First-principles data

Task: estimate the DFT-HSE06 result for O interstitial near the amorphous Al₂O₃/amorphous SiO₂ interface (charge-dependent bonding (+1: 2 Al + 1 O, -2: 3 Al), 4.7 Å within a-Al₂O₃ from interface 1) (remark: one site in one model; the glass itself may hold the carrier; includes a wider rearrangement of the stack; its depth differs with its charge; this method missed its lab check; includes rebonding).
Answer: vertical level above valence band of amorphous Al2O3 (charge +1 to 0) 3.02 eV, relaxation energy after the vertical transition (charge +1 to 0) 2.98 eV and mass-weighted displacement ΔQ between the charge states (+1/0) 14.4 amu^½ Å